Computed values

Formula  Symmetry  System  Method  Surface energy [J/m²]
Fe3Al2Si4  Cmcm  (130) surface, no spin  DFT (r2SCAN)  2.19